DFT results

Q: What does PBE+D3(BJ) give for hexagonal Ca1 H2 N1 Sc1 in P-6m2?
A: The theoretical Eg (direct) is 0.610 eV.

Task: estimate the DFT-PBE result for monoclinic Co1 Ni1 Pt2 Si4 in Pm ((001) plane strained biaxially by +1%).
Answer: theoretical band gap 0.00 eV

Q: What does PBE+U give for orthorhombic Gd1 Ni3 Sn6 in Pmmn?
A: The lattice parameter a is 4.157 Å, the b-axis lattice constant is 7.879 Å and the unit-cell parameter c is 12.79 Å.

Q: What does DFT-PBE give for monoclinic ordered Ta1.5Nb0.5TiC3 in C2 (at 10 gigapascals)?
A: The volume per atom is 10.5 A^3/atom.

Task: estimate the DFT-PBE result for MnCoNi4Al4 in P4mm (+2% biaxial strain in the (001) plane).
Answer: out-of-plane strain ε⊥ for the (001) orientation -2.443 %

Task: estimate the HSE06@PBE result for alpha-cristobalite silicon(IV) oxide.
Answer: theoretical band gap 7.37 eV
As measured, SiO2 (amorphous, fused silica) has a band gap of 9.0 eV (298 K).

Task: estimate the rSCAN result for hexagonal niobium monophosphide in P-6m2.
Answer: mean Fermi speed 3.547 10⁵ m/s

Task: estimate the SevenNet-0 (machine-learned potential) result for tetragonal Al2 O6 Si1 Zn1 in P4/mmm.
Answer: volume per atom 9.7 A^3/atom

Q: What does DFT-PBE give for a two-dimensional crystal of ordered TiNCl0.5Br0.5 (keeping the Zr2N2ClBr lattice)?
A: The mean NN distance is 2.188 Å, the thickness d from the bottommost to the topmost atom is 5.778 Å and the average Ti-site bond length (4 nearest neighbors) is 2.075 Å.

Q: What does PET-OMAD-S (machine-learned potential) give for rhombohedral Pb1 S4 Zn3 in R3m?
A: The volume per atom is 22.1 A^3/atom.

Task: estimate the DFT (r2SCAN) result for monoclinic ordered MgSn0.5Si0.5N2 in C2 (at 4 gigapascals).
Answer: volume per atom 11.9 A^3/atom

Q: What does CHGNet 0.3.0+D3(BJ) (machine-learned potential) give for tetragonal O6 Sn1 Sr2 Ti1 in I4/m (+1.6% [001] uniaxial strain)?
A: The volume per atom is 12.8 A^3/atom.

Task: estimate the DFT-PBEsol result for Co3Pd3In2Bi2 in Pmm2 (+2% biaxial strain in the (010) plane).
Answer: lattice parameter a 4.476 Å, b-axis lattice constant 5.245 Å, unit-cell parameter c 7.760 Å, ρ_calc 10.42 g/cm3, mean NN distance 2.534 Å and shortest Co–X distance (X in the first shell) 2.425 Å

Task: estimate the DFT (LDA) result for trigonal C4 Si3 Ti1 in P3m1.
Answer: theoretical band gap 1.05 eV

Task: estimate the MACE-MPA-0 (machine-learned potential) result for monoclinic Ga1 N6 Sc5 in C2/m.
Answer: bulk modulus 197 GPa

Task: estimate the PBE0 result for Ba2SrCaTi4O12 in I4/mmm (-2% biaxial strain in the (110) plane).
Answer: theoretical band gap 4.14 eV